According to HSE, Al2GaHfZn3 (space group C2/m, No. 12) has a volume per atom of 18.3 Å³/atom.
At the GGA-PBEsol level, the neutral Al vacancy (site 1 of 2) in Ag2Al (space group Cm, No. 8) (36-atom supercell) shows a DOS within ~0.4 eV of EF of 0.289 states/eV per atom.
At the PBEsol+D3(BJ) level, a Cl-for-Te substitution (site 3 of 4) in Cd5Te6Zn (space group R3, No. 146) (substituted fraction x = 1/12) shows a theoretical energy gap between occupied and unoccupied states of 0.000 eV.
At the PBEsol+DMFT level, the neutral Cu vacancy (site 3 of 3) in popovite (As2Cu5O10) (34-atom supercell) shows a largest persistent d-electron local moment in the paramagnet of 0.970 Bohr magnetons and a largest instantaneous d-shell moment m_inst of 1.000 Bohr magnetons.